Calculated properties

We ran r2SCAN on LiK2Rb2F5 (space group #12) and found that its lowest optical phonon at the zone centre (negative if imaginary) is -198.0 cm⁻¹, its mean electronic relative permittivity is 2.014 and its long-wavelength refractive index (mean over directions) is 1.419.
We ran PBEsol on YTi3 (space group #63) (on the lattice of ScTi3) and found that its electron-phonon coupling constant λ is 0.455 and its electrons' mean free path at 300 K is 3.196 nm.